Simulation summary

RbCoPuCl₆ (P312) by r²SCAN+U → net magnetization 0.22 μB per atom